Calculations on an O atom (bonded to 4 Ga; to 3 Ga without the defect; 3.95 Å from the defect) at an O vacancy holding one H (charge -1; as H on metal; the missing O was bonded to 3 Ga; nearest metals Ga at 1.9 Å, Ga at 2.0 Å, Ga at 2.5 Å, Ga at 2.9 Å and Zn at 3.0 Å) in amorphous Ga-Zn-O with Ga:Zn = 5:1 with r2SCAN meta-GGA (remark: such values missed their lab check; a learned potential made the glass; metals trap two of the electrons; includes a lasting rearrangement of the glass; the sign means little, as η is near 1) yield a quadrupole coupling C_Q of ¹⁷O of -2.66 MHz and a field-gradient asymmetry η of 0.99.